DFT results

crystal & case & theory & remark & result \\
\hline
amorphous In-Ga-Zn oxide (In:Ga:Zn = 5:1:3) & O atom (neighbours Ga at 1.87 Å (which has 4 O), Zn at 1.88 Å (3 O), Zn at 1.91 Å (4 O); 2.86 Å from the defect) at an O vacancy (charge +2; the missing O was bonded to 2 In and 2 Zn; nearest metals In at 2.4 Å, Zn at 2.5 Å, Zn at 2.5 Å, In at 2.7 Å and Zn at 3.0 Å) & r2SCAN meta-GGA & such values missed their lab check; a learned potential made the glass & ¹⁷O quadrupole coupling C_Q (eQV_zz/h) 5.44 MHz; EFG asymmetry parameter η 0.38 \\
amorphous InGaZnO4 & O atom (bonded to 2 Ga and 2 Zn; to 2 Ga and 1 Zn without the defect; 3.80 Å from the defect) at interstitial H (charge +1; as a hydroxyl; nearest metals Zn at 2.3 Å, Zn at 2.6 Å, Zn at 2.6 Å, Zn at 2.7 Å and Ga at 2.8 Å) & HSE06 on r²SCAN geometries & such values missed their lab check; a learned potential made the glass & ¹⁷O quadrupole coupling C_Q (eQV_zz/h) 1.66 MHz \\